formula	symmetry	functional	result	experimental value
orthorhombic TiP₂	#62	DFT (PBEsol)	crystal density 4.43 g/cm^3; DOS at EF 0.23 per eV per atom	TiP2 (phase not stated): density = 4.272 g/cm³ (X-ray)
tetragonal Mg₂Mn₃Se₃S₂	#139	r2SCAN meta-GGA	crystal density 4.48 g/cm^3; decomposition energy (negative if stable) 41 meV atom⁻¹; cohesive energy Ec 3.85 eV atom⁻¹	-
orthorhombic Tl₃AsO₄	#44	r²SCAN+rVV10	crystal density 8.29 g/cm^3; decomposition energy (negative if stable) 27 meV atom⁻¹; cohesive energy Ec 3.86 eV atom⁻¹	-
monoclinic CuTaN₂	#11	DFT (PBEsol)	crystal density 9.33 g/cm^3	-
tetragonal Pd₅SnP	#123	r2SCAN meta-GGA	crystal density 10.37 g/cm^3; decomposition energy (negative if stable) -34 meV atom⁻¹; cohesive energy Ec 4.43 eV atom⁻¹; DOS at EF 0.44 per eV per atom	-
tetragonal BaZnF₄	#88	r2SCAN meta-GGA	crystal density 4.64 g/cm^3; decomposition energy (negative if stable) 47 meV atom⁻¹; cohesive energy Ec 4.53 eV atom⁻¹	-
RbVO2F2	Amm2	r2SCAN meta-GGA	crystal density 3.83 g/cm^3; decomposition energy (negative if stable) 10 meV atom⁻¹; cohesive energy Ec 4.98 eV atom⁻¹	-
HfZrBCl2	P3m1	r²SCAN+rVV10	crystal density 6.17 g/cm^3; decomposition energy (negative if stable) 1 meV atom⁻¹; cohesive energy Ec 5.96 eV atom⁻¹; DOS at EF 0.21 per eV per atom	-
tetragonal PaTcBN	#129	r2SCAN meta-GGA	crystal density 11.33 g/cm^3; decomposition energy (negative if stable) 195 meV atom⁻¹; cohesive energy Ec 6.80 eV atom⁻¹; DOS at EF 1.00 per eV per atom	-
rhombohedral AgInP₂Se₆	#146	r²SCAN+rVV10	crystal density 5.14 g/cm^3; decomposition energy (negative if stable) -20 meV atom⁻¹; cohesive energy Ec 3.23 eV atom⁻¹	-
tetragonal TiGaAl₂	#139	r2SCAN meta-GGA	crystal density 4.56 g/cm^3; decomposition energy (negative if stable) -14 meV atom⁻¹; cohesive energy Ec 4.12 eV atom⁻¹; DOS at EF 0.36 per eV per atom	-
orthorhombic Cs₂Te	#62	r2SCAN meta-GGA	crystal density 4.09 g/cm^3; decomposition energy (negative if stable) -166 meV atom⁻¹; cohesive energy Ec 2.45 eV atom⁻¹	density = 4.3 g/cm³ (pycnometric)